| Formula | Case | Method | Remark | Relative energy ΔE referenced to 0.75 perovskite SrTiO3 and 0.25 perovskite SrSnO3 [meV per formula unit] |
|---|---|---|---|---|
| (111) SrTiO3/SrSnO3 perovskite SL | 3:1 cation layers per repeat, no external stress | LDA | not checked against measurements | 37.8 |